Calculated properties

parallel bilayer of H-WTe2 on GaS with its upper layer shifted 7/12 of the cell's long diagonal from AbbA AbA stacking, sites lettered from the bottom, anions in capitals, strained to a common lattice, AbbA BcB is at 1/3
functional: r²SCAN+rVV10
remark: not checked against measurements
energy relative to AbbA BcB stacking: -1.50 meV per unit cell
d_int (distance between the layers' facing atomic planes): 3.456 Å
electrostatic potential step Δφ across the slab (vacuum above minus below): 0.3 mV